Simulation summary

compound & system & functional & remark & E(pre-reaction complex) − E(empty glass) − E(free molecule) [eV] \\
\hline
amorphous silicon oxycarbide with 9% C and no H (modelled as Si42C10O64) & reaction Si-C + H2S → Si-SH + H-C of one molecule with one Si-C bond, at one 1.94 Å bond picked for a low transition state, with the attacked Si bonded to 3 O and 1 C, and the leaving C to 4 Si at angles of 106°, 110° and 114° to the bond & r2SCAN on r2SCAN+rVV10 geometries & not checked against measurements; the glass is a bond-switching model & -0.19 \\
organosilicate glass (SiCOH) with one methyl group to each Si (modelled as Si22C22O33H66) & reaction Si-CH3 + H2S → Si-SH + CH4 of one molecule with one Si-CH3 bond, at one 1.85 Å bond picked as typical, with the attacked Si bonded to 3 O and 1 C, and the leaving C to 3 H and 1 Si at angles of 110°, 111° and 112° to the bond & r2SCAN+rVV10 & not checked against measurements; the glass is a bond-switching model & -0.43 \\
amorphous Si2N2O & reaction Si-O + CH3OH → Si-OCH3 + H-O of one molecule with one Si-O bond, at one 1.64 Å bond picked as typical, with the attacked Si bonded to 1 O and 3 N, and the leaving O to 2 Si at an angle of 114° to the bond & r2SCAN on r2SCAN+rVV10 geometries & not checked against measurements; a learned potential made the glass; other bonds change too & 1.99 \\
amorphous GeSe2 & reaction Se-Se + HCl → Se-Cl + H-Se of one molecule with one Se-Se bond, at one 2.44 Å bond picked as typical, with the attacked Se bonded to 1 Ge and 1 Se, and the leaving Se to 1 Ge and 1 Se at an angle of 93° to the bond & PBE0-D3(BJ) on r2SCAN+rVV10 geometries & not checked against measurements; a learned potential made the glass & -0.49 \\
a-GeSe & reaction Ge-Se + NH3 → Ge-NH2 + H-Se of one molecule with one Ge-Se bond, attack on Ge bonded to 3 Se, cleaving one 2.51 Å bond to Se that bridges 2 Ge at 101°, site chosen for low product energy & r2SCAN on r2SCAN+rVV10 geometries & not checked against measurements; a learned potential made the glass & 0.39 \\
Si$_{28}$B$_6$P$_4$O$_{75}$ model of BPSG with three B and two P for every 14 Si & reaction Si-O + H2S → Si-SH + H-O of one molecule with one Si-O bond, single reaction site chosen for low E$_{product}$, 1.6 Å bond, first shell of attacked Si: 4 O, of leaving O: 1 B and 1 Si, θ(Si–O–B) = 140° & rev-vdW-DF2 on r2SCAN+rVV10 geometries & not checked against measurements; the glass is a bond-switching model & -0.30 \\
a-As$_2$Se$_3$ & reaction As-Se + NH3 → As-NH2 + H-Se of one molecule with one As-Se bond, at a typical As–Se–As linkage of 88°, breaking bond 2.5 Å, target As bonded to 3 Se, leaving Se to 2 As & r2SCAN+rVV10 & not checked against measurements; a learned potential made the glass & 0.00 \\
amorphous GeO2 & reaction Ge-O + CH3OH → Ge-OCH3 + H-O of one molecule with one Ge-O bond, at one 1.75 Å bond picked for a low transition state, with the attacked Ge bonded to 4 O, and the leaving O to 2 Ge at an angle of 113° to the bond & PBE0-D3(BJ) on r2SCAN+rVV10 geometries & not checked against measurements; a learned potential made the glass & -0.61 \\